First-principles data

With r²SCAN, we obtain for CuNiFe2 (Pmmm) a volume of 11.4 Å³/atom.
With r2SCAN+rVV10, we obtain for Cs4GeS4 (P42/nmc) a volume of 35.8 Å³/atom.